Computed values

transition-state theory on r2SCAN+rVV10 (no better than guessing on published processes) predicts that the initial uptake of tricarbonyl(trimethylenemethane)ruthenium after the inhibitor aniline (100 Pa; a full layer wherever it stays) on Cu2O(100) with 5.6 bridging OH per nm² (a model of copper's native oxide) versus amorphous SiO2 with 4.1 OH per nm² (precursor at 10 Pa) (remark: this method missed its lab check on sticking probabilities; first steps on ideal surfaces, not a film's selectivity; one patch of a glass that a learned potential made; the limits are for a further step that takes 1 s or no time; the reference surface relaxed to a lower form; the slab has a lower form; this approach missed its lab check on selectivity; uptake on oxidised Cu may be too low) has a lower end of the estimated range of log10 of the oxidised Cu versus SiO₂ uptake-rate ratio at 250 °C of -31.3, a lower end of the estimated range of log10 of the oxidised Cu versus SiO₂ uptake-rate ratio at 350 °C of -26.1, an upper limit of the common logarithm of the ratio of the uptake rate on oxidized copper to that on SiO₂ at 250 °C of -29.8 and an upper limit of the common logarithm of the ratio of the uptake rate on oxidized copper to that on SiO₂ at 350 °C of -22.8.